According to RPBE//rev-vdW-DF2, the reaction SiOC(CH3)(CHC(CH3)(O))* → acac* + Si* on Co/Si-terminated CoSi2(110) (acac: acetylacetonate) (remark: not checked against measurements) has a ΔrE for separately adsorbed species of -0.04 eV.
According to DFT-HSE06, Pd incorporated on the Hf sublattice (Pd_{Hf}) in monoclinic HfO₂ (No. 14) (charge -1, spin 1/2, about C1 symmetry, nucleus: O with 3 Hf at 2.14 to 2.29 Å and 1 Pd at 2.19 Å, 2.19 Å from the atom with the most spin) has a principal component of A(¹⁷O) with the smallest absolute value of -9.05 MHz, an intermediate-magnitude principal value of the ¹⁷O hyperfine tensor of -9.19 MHz, a ¹⁷O HFC principal value Aii (greatest in magnitude) of -16.5 MHz and a core-polarisation term of the isotropic ¹⁷O HFCC of 1.36 MHz.